| Formula | Space group | Theory | Largest principal Born charge of Ti [e] |
|---|---|---|---|
| SrCaMnTiO6 | Pma2 | derived from Berry phases for the Born charges (r2SCAN+U) | 7.51 |
| FeTiO3 (iron(II) titanate) | P-1 | derived from Berry phases for the Born charges (r2SCAN+U) | 5.84 |
| Ba2MnTiO5 | Ima2 | derived from Berry phases for the Born charges (r2SCAN+U) | 6.03 |